First-principles data

zincblende silicon carbide, W on the Si site, charge state +2, free-carrier scattering neglected, defect concentration 1 × 10²⁰ cm⁻³
functional: PBEsol (partly with r2SCAN force constants) + T-matrix and Boltzmann transport
remark: the same calculation in r2SCAN missed its lab check on dopants that give free carriers; the defect's scattering is probably a little low; from a small supercell, whose images affect the defect strongly
lattice thermal conductivity at 200 K: 174 W/(m K)
lattice thermal conductivity at 400 K: 121 W/(m K)
lattice thermal conductivity at 600 K: 92.9 W/(m K)